Calculated properties

Task: estimate the B2GP-PLYP-D3(BJ)//ωB97X-D3(BJ) result for gaseous GaCl(NH3) (name: amminechlorogallium) (remark: not checked against measurements).
Answer: ionization energy without geometry relaxation 8.73 eV and IE_ad 8.05 eV

Task: estimate the B2GP-PLYP-D3(BJ)//ωB97X-D3(BJ) result for gaseous Rh(NH2)(chd) (name: amido(1,3-cyclohexadiene)rhodium) (remark: not checked against measurements).
Answer: ionization energy without geometry relaxation 7.60 eV, IE_ad 7.24 eV, electron affinity (adiabatic) 0.15 eV and vertical detachment energy of the anion 0.62 eV

Task: estimate the B2GP-PLYP-D3(BJ)//ωB97X-D3(BJ) result for gaseous Sn(SH)2 (name: bis(sulfanyl)tin) (remark: not checked against measurements).
Answer: ionization energy without geometry relaxation 9.03 eV, IE_ad 8.81 eV, electron affinity at the fixed neutral geometry 0.78 eV, electron affinity (adiabatic) 1.11 eV and vertical detachment energy of the anion 1.45 eV

Task: estimate the B2GP-PLYP-D3(BJ)//ωB97X-D3(BJ) result for gaseous Ti(OMe) (name: methoxotitanium) (remark: not checked against measurements; a ground state's spin is unsure).
Answer: ionization energy without geometry relaxation 6.16 eV, IE_ad 5.98 eV, electron affinity at the fixed neutral geometry 0.62 eV and electron affinity (adiabatic) 0.71 eV

Task: estimate the ωB97M-V//ωB97X-D3(BJ) result for gaseous MoO2F (name: fluorodioxomolybdenum) (remark: not checked against measurements).
Answer: ionization energy without geometry relaxation 9.93 eV, IE_ad 9.64 eV, electron affinity at the fixed neutral geometry 2.10 eV, electron affinity (adiabatic) 2.33 eV and vertical detachment energy of the anion 2.47 eV

Task: estimate the CCSD(T)//ωB97X-D3(BJ) result for gaseous Co(SiH3)(CO) (name: carbonyl(silyl)cobalt) (remark: not checked against measurements).
Answer: ionization energy without geometry relaxation 8.74 eV, IE_ad 7.42 eV, electron affinity at the fixed neutral geometry 1.32 eV, electron affinity (adiabatic) 1.77 eV and vertical detachment energy of the anion 1.93 eV

Q: What does B2GP-PLYP-D3(BJ)//ωB97X-D3(BJ) give for gaseous GaMe(iBu) (name: isobutyl(methyl)gallium) (remark: not checked against measurements)?
A: The ionization energy without geometry relaxation is 6.69 eV, the IE_ad is 5.60 eV, the electron affinity at the fixed neutral geometry is 0.53 eV, the electron affinity (adiabatic) is 1.01 eV and the vertical detachment energy of the anion is 1.32 eV.

Task: estimate the PBE0-D3(BJ)//ωB97X-D3(BJ) result for gaseous AlMe(OAc) (name: (acetato)(methyl)aluminium) (remark: not checked against measurements).
Answer: ionization energy without geometry relaxation 7.13 eV, IE_ad 6.03 eV, electron affinity at the fixed neutral geometry 0.39 eV, electron affinity (adiabatic) 0.78 eV and vertical detachment energy of the anion 1.25 eV

Q: What does ωB97M-V//ωB97X-D3(BJ) give for gaseous AsMe2(NCO) (name: (isocyanato)dimethylarsine) (remark: not checked against measurements)?
A: The ionization energy without geometry relaxation is 9.15 eV, the IE_ad is 8.60 eV, the EA (adiabatic, anion made up of loosely associated fragments) is 0.39 eV and the VDE (fragmented anion, loosely held together) is 2.92 eV.

Q: What does B2GP-PLYP-D3(BJ)//ωB97X-D3(BJ) give for gaseous InMe(NMe2) (name: (dimethylamido)(methyl)indium) (remark: not checked against measurements)?
A: The ionization energy without geometry relaxation is 7.17 eV, the IE_ad is 6.06 eV, the electron affinity at the fixed neutral geometry is 1.13 eV, the electron affinity (adiabatic) is 1.59 eV and the vertical detachment energy of the anion is 1.83 eV.

Task: estimate the B2GP-PLYP-D3(BJ)//ωB97X-D3(BJ) result for gaseous FeF(CO)2 (name: dicarbonylfluoroiron) (remark: not checked against measurements; a ground state's spin is unsure; spin-contaminated).
Answer: ionization energy without geometry relaxation 7.92 eV, IE_ad 7.34 eV, electron affinity at the fixed neutral geometry 1.31 eV and electron affinity (adiabatic) 1.76 eV

Q: What does ωB97M-V//ωB97X-D3(BJ) give for gaseous InBr2 (name: indium dibromide) (remark: not checked against measurements)?
A: The ionization energy without geometry relaxation is 8.73 eV, the IE_ad is 7.80 eV, the electron affinity at the fixed neutral geometry is 2.70 eV, the electron affinity (adiabatic) is 3.30 eV and the vertical detachment energy of the anion is 3.68 eV.

Q: What does r²SCAN-D4//ωB97X-D3(BJ) give for gaseous GaMe(OH)2 (name: dihydroxo(methyl)gallium) (remark: not checked against measurements)?
A: The ionization energy without geometry relaxation is 10.36 eV, the IE_ad is 9.80 eV, the electron affinity (adiabatic) is 0.28 eV and the vertical detachment energy of the anion is 1.22 eV.

Q: What does r²SCAN-D4//ωB97X-D3(BJ) give for gaseous WClBr2 (name: dibromochlorotungsten) (remark: not checked against measurements)?
A: The ionization energy without geometry relaxation is 8.04 eV, the electron affinity at the fixed neutral geometry is 1.49 eV, the electron affinity (adiabatic) is 1.89 eV and the vertical detachment energy of the anion is 2.53 eV.

Q: What does B2GP-PLYP-D3(BJ)//ωB97X-D3(BJ) give for gaseous NbF5(OH2) (name: aquapentafluoroniobium) (remark: not checked against measurements; an electronic state is unsure)?
A: The ionization energy without geometry relaxation is 14.41 eV.

Task: estimate the PBE0-D3(BJ)//ωB97X-D3(BJ) result for gaseous GeH2(C2H4) (name: (ethylene)dihydridogermanium) (remark: not checked against measurements).
Answer: ionization energy without geometry relaxation 8.33 eV, IE_ad 7.73 eV, AEA (anion rearranges) 0.50 eV and E(neutral) − E(anion) at the rearranged anion geometry 1.27 eV

Q: What does B2GP-PLYP-D3(BJ)//ωB97X-D3(BJ) give for gaseous SnMe2(OH)2 (name: dihydroxodimethyltin) (remark: not checked against measurements)?
A: The ionization energy without geometry relaxation is 10.23 eV, the IE_ad is 9.59 eV, the electron affinity (adiabatic) is 0.00 eV and the vertical detachment energy of the anion is 1.54 eV.

Q: What does r²SCAN-D4//ωB97X-D3(BJ) give for gaseous SnMe2(OMe) (name: methoxodimethyltin) (remark: not checked against measurements)?
A: The ionization energy without geometry relaxation is 7.40 eV, the IE_ad is 6.59 eV, the electron affinity at the fixed neutral geometry is 1.16 eV, the electron affinity (adiabatic) is 1.84 eV and the vertical detachment energy of the anion is 2.34 eV.

Q: What does ωB97M-V//ωB97X-D3(BJ) give for gaseous InF3(C2H4) (name: (ethylene)trifluoroindium) (remark: not checked against measurements)?
A: The ionization energy without geometry relaxation is 12.31 eV, the adiabatic ionization potential with rearrangement of the cation is 10.24 eV, the electron affinity at the fixed neutral geometry is 0.27 eV, the electron affinity (adiabatic) is 1.86 eV and the vertical detachment energy of the anion is 3.22 eV.

Task: estimate the B2GP-PLYP-D3(BJ)//ωB97X-D3(BJ) result for gaseous GeCl3(NEtMe) (name: trichloro(ethylmethylamino)germane) (remark: not checked against measurements).
Answer: ionization energy without geometry relaxation 8.99 eV, electron affinity (adiabatic) 1.29 eV and vertical detachment energy of the anion 3.02 eV

Q: What does B2GP-PLYP-D3(BJ)//ωB97X-D3(BJ) give for gaseous As(vinyl)2 (name: divinylarsenic) (remark: not checked against measurements)?
A: The ionization energy without geometry relaxation is 7.29 eV, the IE_ad is 7.26 eV, the electron affinity at the fixed neutral geometry is 1.18 eV, the electron affinity (adiabatic) is 1.32 eV and the vertical detachment energy of the anion is 1.33 eV.

Q: What does ωB97M-V//ωB97X-D3(BJ) give for gaseous CaBr (name: calcium monobromide) (remark: not checked against measurements)?
A: The ionization energy without geometry relaxation is 5.94 eV, the IE_ad is 5.90 eV, the electron affinity at the fixed neutral geometry is 1.22 eV, the electron affinity (adiabatic) is 1.30 eV and the vertical detachment energy of the anion is 1.30 eV.

Task: estimate the B2GP-PLYP-D3(BJ)//ωB97X-D3(BJ) result for gaseous Ru(EtCp)(CO)2 (name: dicarbonyl(ethylcyclopentadienyl)ruthenium) (remark: not checked against measurements).
Answer: ionization energy without geometry relaxation 6.93 eV, adiabatic ionization potential with rearrangement of the cation 6.61 eV, electron affinity at the fixed neutral geometry 1.61 eV, electron affinity (adiabatic) 2.11 eV and vertical detachment energy of the anion 2.62 eV

Q: What does r²SCAN-D4//ωB97X-D3(BJ) give for gaseous CoOI (name: iodooxocobalt) (remark: not checked against measurements; includes a large, rough spin-orbit shift)?
A: The ionization energy without geometry relaxation is 9.64 eV.